Computed values

When V3Cr5 in P4/mmm is calculated with DFT-r2SCAN, the formation energy per atom is 0.07 eV per atom.
We ran PET-OMAD-S (machine-learned potential) on Ag6BiPSe8 in F-43m and found that its formation energy per atom is 0.00 eV per atom.
We ran PET-OMat-S (machine-learned potential) on K2Sb2STe3 in P1, No. 1 and found that its formation energy per atom is -0.57 eV per atom.
When BaHBr2 in Pm, No. 6 is calculated with PET-OMAD-S+D3(BJ) (machine-learned potential), the formation energy per atom is -1.87 eV per atom.
We ran r2SCAN+rVV10 on K2MnI3Cl3 in Fmm2, No. 42 (remark: doubtful: it includes the strain energy of another functional's geometry) and found that its formation energy per atom is -1.50 eV per atom.
We ran DFT-PBEsol on Ca2Co4Ge3P in P4mm, No. 99 and found that its formation energy per atom is -0.64 eV per atom.
We ran mBEEF on Ca3MgIn in Cmcm (remark: doubtful: it includes the strain energy of another functional's geometry) and found that its formation energy per atom is -0.27 eV per atom.
We ran rev-vdW-DF2 on Sr2Ag2In in C2/c, No. 15 (remark: doubtful: it includes the strain energy of another functional's geometry) and found that its formation energy per atom is -0.37 eV per atom.
When Hf2NbZr3GeSi2 in Amm2, No. 38 is calculated with DFT-HSE06, the formation energy per atom is -0.68 eV per atom.
We ran MACE-MPA-0 (machine-learned potential) on Ba2Au6AgZn in C2/m, No. 12 (remark: doubtful) and found that its formation energy per atom is -0.43 eV per atom.
When Ti2Si in P63/mmc, No. 194 is calculated with DFT-PBEsol, the formation energy per atom is -0.70 eV per atom.
We ran PET-OMat-S (machine-learned potential) on Zr2ZnIn in I4/mmm, No. 139 and found that its formation energy per atom is -0.28 eV per atom.
When RhCo in P4mm, No. 99 is calculated with DFT-r2SCAN (remark: doubtful: it includes the strain energy of another functional's geometry), the formation energy per atom is 0.04 eV per atom.
When VPt2S4Te2 in C2/m is calculated with DFT (LDA) (remark: doubtful: it includes the strain energy of another functional's geometry), the formation energy per atom is -0.47 eV per atom.
When PtAu3 in Pmmm is calculated with WC (remark: doubtful: it includes the strain energy of another functional's geometry), the formation energy per atom is 0.03 eV per atom.
We ran r2SCAN+D3(BJ) on a 2D slab of Hf2Ti2Se7Te in Pm, No. 6 (1 layer thick) and found that its formation energy per atom is -1.25 eV per atom.